r²SCAN+rVV10 shifted to the HSE06 gap predicts that Tl2SrCeS4 (P2/m) has a computed onset above band gap of 0.77 eV, an onset of direct absorption at 10 per μm of 2.41 eV, a direct absorption at 589 nm of 3.3 per μm and an efficiency of an ideal solar cell 0.5 μm thick by direct absorption of 13.4 %.